Computed values

* PtCd4 (I4/m): SOGGA calculated energy band gap 0.00 eV
* V3W3Ge2 (No. 155), (10-10) facet, 7.9 Å film: PBEsol calculated energy band gap 0.00 eV
* Sc3Cu2Al (P4/mmm), (101) surface, 6.1 Å film: PBEsol calculated energy band gap 0.00 eV
* Fr5Br2I3 (No. 12): HSE12 calculated energy band gap 4.78 eV